r2SCAN meta-GGA predicts that ScGa3Al2N6 (space group P-4m2) has a volume of 11.6 A^3/atom.
r2SCAN+rVV10 gives Ni2Pt7 (space group P-31m) (at 2.5 GPa) a total magnetic moment per atom of 0.44 Bohr magnetons per atom.
r2SCAN+D3(BJ) gives SnMg2SiN4 (space group I-42m) (at 8 GPa) a lowest optical-branch frequency at the BZ center (negative for an imaginary mode) of 209.6 cm^-1, a mean electronic dielectric constant ε_∞ of 4.792, a n_∞ (orientational average) of 2.189 and an optical birefringence (extraordinary minus ordinary) of -0.163.
PET-OMAD-S (machine-learned potential) predicts that ScSi (space group Pnma) has a ΔE_f of -0.91 eV/atom.
r2SCAN+rVV10 gives Ag5Ti (space group P4/mmm) a calculated E_g of 0.00 eV.
rSCAN gives SrOBr (space group C2/m) a calculated E_g of 3.59 eV.
In experiments on MgTe (F-43m), the band gap is 3.4 eV (zincblende, direct, low temperature). mBJ predicts that B3 MgTe has a calculated E_g of 3.48 eV.
DFT (PBEsol) predicts that MgIn2GeN4 (space group I-42m) has a hole effective mass (harmonic mean over directions) of 0.271 m₀, a shear modulus (VRH average) of 65.20 GPa, an isotropic Young's modulus in the Voigt–Reuss–Hill (VRH) scheme of 169.9 GPa, a C11 of 203.0 GPa and a C12 of 110.2 GPa.